Calculated properties

1. orthorhombic CuS [Pmmn, orthorhombic]: LDA density of states within about 0.2 eV of the Fermi level 0.887 states/eV per atom, mean Fermi velocity 3.549 10⁵ m/s